Calculated properties

At the HSE06 hybrid DFT level, Ca$_2$HgZnTe$_4$ in R3m shows a volume of 38 Å³/atom.